A freestanding sheet of alpha-SnO (thickness of 4 layers) was studied in PBE+D3(BJ), where its conduction band minimum below the vacuum level equals 3.92 eV. In the lab, SnO (P4/nmm) shows an electron affinity of 3.8 eV (printed film about 4 nm thick, UPS).
A freestanding sheet of B₂O₃ in R3̄c (thickness of 4 layers) was studied in HSE06@PBE, where its conduction band minimum below the vacuum level equals 1.87 eV.
A freestanding sheet of ordered In₀.₇₅Ga₀.₂₅Te₀.₅Se₀.₅ in Cm (thickness of 2 layers) was studied in LDA (remark: doubtful), where its conduction band minimum below the vacuum level equals 4.68 eV.
a (112̄0)-oriented 2H-SiC surface in P6₃mc (H-terminated 6.2 Å slab) was studied in HSE06@PBE, where its conduction band minimum below the vacuum level equals 1.51 eV.